Cd3Sn2Se2Te3 [R3m, no. 160], on the lattice of Sn2Ge3Se2Te3
functional: r2SCAN+rVV10
density of electronic states g(E) within roughly 0.2 eV on either side of the Fermi level: 0.135 states/eV per atom

NbGeAs [I4mm, no. 107]
functional: r²SCAN
density of electronic states g(E) within roughly 0.2 eV on either side of the Fermi level: 0.435 states/eV per atom
mean Fermi speed: 6.328 10⁵ m/s

δ′-niobium mononitride [P63/mmc, no. 194], +1.5% uniaxial strain along [1-100]
functional: MN15-L
density of electronic states g(E) within roughly 0.2 eV on either side of the Fermi level: 0.187 states/eV per atom
mean Fermi speed: 4.769 10⁵ m/s

Au2Pd3Sr [P6/mmm, no. 191]
functional: WC
density of electronic states g(E) within roughly 0.2 eV on either side of the Fermi level: 0.543 states/eV per atom

Zr2InN [P63/mmc], +2% biaxial strain in the (11-20) plane
functional: r²SCAN
density of electronic states g(E) within roughly 0.2 eV on either side of the Fermi level: 0.417 states/eV per atom
strain energy per atom: 12.09 meV per atom
mean in-plane stress σ_∥ (positive = tensile): 5.340 GPa

GaPtPdTi [F-43m, no. 216]
functional: r2SCAN+SOC
density of electronic states g(E) within roughly 0.2 eV on either side of the Fermi level: 0.719 states/eV per atom

Nb2HfC2 [Immm, no. 71]
functional: LDA
density of electronic states g(E) within roughly 0.2 eV on either side of the Fermi level: 0.306 states/eV per atom

CaGe2Ir2 [I4/mmm]
functional: r2SCAN-L
density of electronic states g(E) within roughly 0.2 eV on either side of the Fermi level: 0.649 states/eV per atom